| Formula | Symmetry | Functional | Reflectance (450 nm) [%] | Reflectance (550 nm) [%] | Reflectance (633 nm) [%] | Reflectance (650 nm) [%] |
|---|---|---|---|---|---|---|
| Y2IrGa8 intermetallic | P4/mmm, No. 123 | DFT-r2SCAN | 62 | 60 | 63 | 63 |